Q: What does dielectric-dependent range-separated hybrid r2SCAN give for free-standing 2H-WSe2 monolayer with Zn at the Se site?
A: The favoured charge state q for E_F in the middle of the gap is 0.00 e, the highest stable charge state is 1 e and the lower end of the range of stable charges is -1 e.

Task: estimate the r2SCAN+rVV10 result for vanadium on In's site in free-standing monolayer InSe.
Answer: favoured charge state q for E_F in the middle of the gap 0.00 e

Q: What does HSE06 give for Au_ad on free-standing ML 2H-WS2 at 2% tensile biaxial strain?
A: The favoured charge state q for E_F in the middle of the gap is 0.00 e, the highest stable charge state is 1 e and the lower end of the range of stable charges is 0.00 e.

Q: What does rev-vdW-DF2 give for Ga_Sn in free-standing puckered monolayer SnSe?
A: The favoured charge state q for E_F in the middle of the gap is -1 e.